Calculations on C13H10ClN3OS [P-1] with r²SCAN+SOC yield a valence-band spin-splitting energy of 0.00 meV, a valence-band spin-splitting strength α$_v$ of 0.00 eV Å, a SOC-induced conduction-band spin splitting of 0.00 meV and a conduction-band spin-splitting coefficient α of 0.00 eV Å.
With r²SCAN+SOC, we obtain for FrAsCl$_6$ [C2/c] a valence-band spin-splitting energy of 0.00 meV, a valence-band spin-splitting strength α$_v$ of 0.00 eV Å, a SOC-induced conduction-band spin splitting of 0.00 meV and a conduction-band spin-splitting coefficient α of 0.00 eV Å.
Calculations on TaNb3V4O20 [Pm] with r²SCAN+SOC yield a valence-band spin-splitting energy of 0.00 meV and a SOC-induced conduction-band spin splitting of 0.00 meV.
With r²SCAN+SOC, we obtain for K$_3$InW$_2$O$_9$ [P$\bar{3}$m1] a valence-band spin-splitting energy of 0.00 meV, a valence-band spin-splitting strength α$_v$ of 0.00 eV Å, a conduction-band split-off energy of 0.45 eV, a SOC-induced conduction-band spin splitting of 0.00 meV and a conduction-band spin-splitting coefficient α of 0.00 eV Å.
Calculations on YBi2O4At [P4/mmm] with r²SCAN+SOC yield a valence-band spin-splitting energy of 0.00 meV, a valence-band spin-splitting strength α$_v$ of 0.00 eV Å, a SOC-induced conduction-band spin splitting of 0.00 meV and a conduction-band spin-splitting coefficient α of 0.00 eV Å.
With r²SCAN+SOC, we obtain for Y$_2$H$_4$S [R$\bar{3}$m] a valence-band spin-splitting energy of 0.00 meV, a valence-band spin-splitting strength α$_v$ of 0.00 eV Å, a SOC-induced conduction-band spin splitting of 0.00 meV and a conduction-band spin-splitting coefficient α of 0.00 eV Å.
Calculations on aminophenazone [P2$_1$] with r²SCAN+SOC yield a valence-band spin-splitting energy of 0.00 meV and a SOC-induced conduction-band spin splitting of 0.00 meV.
Calculations on SrCaMg$_2$F$_8$ [I$\bar{4}$] with r²SCAN+SOC yield a valence-band spin-splitting energy of 0.00 meV and a SOC-induced conduction-band spin splitting of 0.00 meV.